When the transition state for diffusion of H into the Si-terminated hexagonal MoSi2(10-11) surface (9.8×10¹⁴ H atoms/cm² adlayer (7 per cell), weakest-bound atom, others on the surface, between most stable sites at ≤ 2.15 Å and 2.15–4.3 Å depth) is calculated with rev-vdW-DF2, the lower transverse-mode frequency of hydrogen in the rigid-lattice approximation is 1186 cm-1 and the higher frequency of the two H modes orthogonal to the reaction coordinate in a rigid host is 1782 cm-1.

We ran r²SCAN on r²SCAN+rVV10 geometries on a Cl atom (bonded to Al of the surface) of the adsorbed product of the step SiCl3* → SiCl2* + Cl* (earlier: Si2Cl6 dissociates at its bond to SiCl3; SiCl3 = trichlorosilyl) on bare α-Al2O3(0001) (coverage 0.73 per nm²) (remark: the product may have lower forms) and found that its Cl Bader charge (ground state) is -0.81 e, its final-state Bader charge of Cl, including the core-hole charge is 0.03 e and its increase in the adsorbate's Bader electron population with the core hole (an overestimate of the charge transfer) is 0.16.